First-principles data

At the PBE level, Zn5AgNi4 (space group P4/mmm) (uniaxial strain ∥ [110]: +1.5%) shows an atomic volume of 13 Å³/atom. At the PBE level, InPd2Sb (space group Pmma) ((010) in-plane biaxial strain of -2%) shows a maximum distance from Sb to its first-shell neighbors of 2.783 angstrom and an ε_⊥ (normal to the (010) plane) of 2.529 %. At the HSE06 level, a two-dimensional structure of ordered Sn0.5Ge0.5Te (in-plane ε_xx = ε_yy = +1%) (remark: doubtful) shows an electron affinity (EA) of 3.1 eV. According to PBEsol, KCdSb (space group P4/nmm) (remark: without LO-TO splitting) has an ω_max(Γ) of 144 cm^-1.